DFT results

| Formula | Case | Method | Combined contribution of all hafnium atoms to the net spin magnetisation [electrons] | Combined contribution of all oxygen atoms to the net spin magnetisation [electrons] | Combined contribution of all tantalum atoms to the net spin magnetisation [electrons] | Combined contribution of all zirconium atoms to the net spin magnetisation [electrons] |
|---|---|---|---|---|---|---|
| monoclinic HfO2 | Ta_Hf–Zr_Hf, charge state -1, total spin 1, approximate point group C1 | r²SCAN on HSE06 geometries | 0.21 | 0.55 | 1.17 | 0.07 |